Calculated properties

When Cr5W11 (Pm, monoclinic) is calculated with r2SCAN, the largest atomic moment is 1.63 μB, the magnetisation is 0.02 T, the size of the spin polarisation at Fermi level is 28 % and the lead of parallel spins over the best other order is -57 meV per magnetic atom. When Nb2NaO4 (Pbcm, orthorhombic) is calculated with r2SCAN (remark: the magnetic order is undecided), the largest atomic moment is 0.20 μB, the magnetisation is 0.06 T and the size of the spin polarisation at Fermi level is 8 %. We ran r2SCAN+rVV10 on Sn4Ti6Zr (P6_3/mmc, hexagonal) and found that its largest atomic moment is 0.68 μB, its magnetisation is 0.04 T, its size of the spin polarisation at Fermi level is 2 % and its lead of parallel spins over the best other order is -9 meV per magnetic atom. When Cu2MnSnTe4 (I-42m) is calculated with r2SCAN, the largest atomic moment is 4.34 μB, the magnetisation is 0.00 T and the lead of parallel spins over the best other order is -15 meV per magnetic atom. When inverse spinel Ga2FeO4 (Imma, orthorhombic) is calculated with HSE06, the largest atomic moment is 3.44 μB, the magnetisation is 0.00 T and the lead of parallel spins over the best other order is -24 meV per magnetic atom. When AlMn3 (Fm-3m, cubic) is calculated with r2SCAN (remark: the magnetic order is undecided), the largest atomic moment is 3.74 μB, the magnetisation is 0.74 T, the size of the spin polarisation at Fermi level is 8 % and the lead of parallel spins over the best other order is -128 meV per magnetic atom. We ran r2SCAN+U on RbNa2CrO4 (I-42m) and found that its largest atomic moment is 0.79 μB, its magnetisation is 0.00 T and its lead of parallel spins over the best other order is -2 meV per magnetic atom. We ran r2SCAN on SnGaGd2 (Amm2, orthorhombic) (remark: the magnetic order is undecided) and found that its largest atomic moment is 7.27 μB, its magnetisation is 1.69 T, its size of the spin polarisation at Fermi level is 25 % and its lead of parallel spins over the best other order is 1 meV per magnetic atom.